Calculated properties

1. surface reaction CH₃OH* → CH₂OH* + H* on the (211) face of iridium at an initial methylcyclopentadienyl (MeCp) coverage of 1.6 nm⁻², A = 1.82 nm²: harmonic transition-state theory on r²SCAN+rVV10//rev-vdW-DF2 (remark: the same calculation in rev-vdW-DF2 missed its lab check on clean surfaces' barriers) log10 of the forward rate constant in s⁻¹ (200 °C) 8.1, log10 of the forward rate constant in s⁻¹ (300 °C) 8.9, log10 of the forward rate constant in s⁻¹ (400 °C) 9.4, log10 of the backward rate constant in s⁻¹ (300 °C, per site at unit coverages) 1.1
2. dissociation of Ru(acac)(CO)₂* into Ru(CO)₂* and acac* on the Ru(101̄5) surface, acac: acetylacetonate: harmonic transition-state theory on optB88-vdW//rev-vdW-DF2 (remark: the same calculation in rev-vdW-DF2 missed its lab check on barriers; the barrier may be too low, as DFT didn't follow the whole path) log10 of the forward rate constant in s⁻¹ (200 °C) 9.5, log10 of the forward rate constant in s⁻¹ (300 °C) 10.1, log10 of the forward rate constant in s⁻¹ (400 °C) 10.5, log10 of the backward rate constant in s⁻¹ (300 °C, per site at unit coverages) 6.4